Cl-terminated ($\bar{1}$11) surface of monoclinic HfO$_{2}$ with 9.2 Cl atoms per nm², reaction Hf* + Cl* + H(Me2amd)(g) → Hf(Me2amd)* + HCl(g) (Me2amd = N,N'-dimethylacetamidinate) at a top Hf atom (originally bonded to 4 O and 3 Cl), surface unit cell of 1.31 nm²
functional: RPBE//r2SCAN+rVV10
remark: not checked against measurements; includes the strain of a crowded layer; may include a rearrangement of the surface
reaction energy of the ligand's uptake: -1.76 eV

uncovered amorphous Al$_{2}$O$_{3}$ surface, reaction Al(acac)* + Hacac(g) → Al(acac)2* + H* (on O) at a top Al atom (originally bonded to 3 O), surface unit cell of 1.11 nm²
functional: HSE06-D3(BJ)//r2SCAN+rVV10
remark: not checked against measurements; a state may be metastable; one patch of a glass that a learned potential made
reaction energy of the ligand's uptake: -2.08 eV

β-ZrF$_{4}$ (100) surface, reaction Zr* + F* + Al(CH3)3(g) → Zr(CH3)* + AlF(CH3)2(g) at a top Zr atom (originally bonded to 6 F), surface unit cell of 1.54 nm²
functional: RPBE//r2SCAN+rVV10
remark: not checked against measurements
reaction energy of the ligand's uptake: 0.44 eV

pristine β-Ga$_{2}$O$_{3}$(010), reaction GaCl3* + NH3(g) → GaCl3(NH3)* at a top Ga atom (originally bonded to 3 O), surface unit cell of 1.37 nm²
functional: ωB97M-V//r2SCAN+rVV10
remark: not checked against measurements; a state may be metastable; the surface is metastable, as it has a lower form
reaction energy of the ligand's uptake: -0.79 eV

YF$_{3}$(010), reaction Y* + F* + HI(g) → YI* + HF(g) at a top Y atom (originally bonded to 8 F), surface unit cell of 1.66 nm²
functional: ωB97M-V//r2SCAN+rVV10
remark: not checked against measurements
reaction energy of the ligand's uptake: 0.11 eV

HfF$_{4}$(100), reaction Hf(CH3)2* + F* + CH4(g) → Hf(CH3)3* + HF(g) at a top Hf atom (originally bonded to 6 F), surface unit cell of 1.52 nm²
functional: rev-vdW-DF2//r2SCAN+rVV10
remark: not checked against measurements
reaction energy of the ligand's uptake: 3.07 eV

amorphous-phase HfF$_{4}$, reaction Hf* + F* + CH3OH(g) → Hf(OCH3)* + HF(g) at a top Hf atom (originally bonded to 6 F), surface unit cell of 1.39 nm²
functional: rev-vdW-DF2//r2SCAN+rVV10
remark: not checked against measurements; one site of one small amorphous model
reaction energy of the ligand's uptake: 0.01 eV

GaF3(01-12) at its fivefold site, reaction GaCl2* + F* + SiCl4(g) → GaCl3* + SiFCl3(g) at a top Ga atom (originally bonded to 5 F), 2.01 nm² cell
functional: rev-vdW-DF2//r2SCAN+rVV10
remark: not checked against measurements; a state may be metastable
reaction energy of the ligand's uptake: -0.05 eV

ScF3(100) at its fivefold site, reaction Sc* + CO(g) → Sc(CO)* at a top Sc atom (originally bonded to 5 F), 1.62 nm² cell
functional: rev-vdW-DF2//r2SCAN+rVV10
remark: not checked against measurements
reaction energy of the ligand's uptake: -0.61 eV

NiCl$_{2}$(10$\bar{1}$4), reaction Ni* + en(g) → Ni(en)* (en = ethylenediamine) at a top Ni atom (originally bonded to 5 Cl), surface unit cell of 1.44 nm²
functional: HSE06-D3(BJ)//r2SCAN+rVV10
remark: not checked against measurements
reaction energy of the ligand's uptake: -2.07 eV

F-terminated m-ZrO$_{2}$($\bar{1}$11) (18.0 F nm⁻²), reaction Zr(HCOO)* + F* + HCOOH(g) → Zr(HCOO)2* + HF(g) at a top Zr atom (originally bonded to already come out onto the surface, 6.4 Å from its site, and has 6 F), 1.33 nm² supercell with the surface rebuilt
functional: HSE06-D3(BJ)//r2SCAN+rVV10
remark: not checked against measurements; includes a rearrangement of the surface; the surface has many rebuilt forms, and lower ones may exist; the surface is metastable, as it has a lower form
reaction energy of the ligand's uptake: -0.34 eV

MgO(100) at zero adsorbate coverage, reaction Mg(HCOO)* + HCOOH(g) → Mg(HCOO)2* + H* (on O) at a top Mg atom (originally bonded to 5 O), surface unit cell of 1.41 nm²
functional: RPBE//r2SCAN+rVV10
remark: not checked against measurements; a state may be metastable
reaction energy of the ligand's uptake: -0.14 eV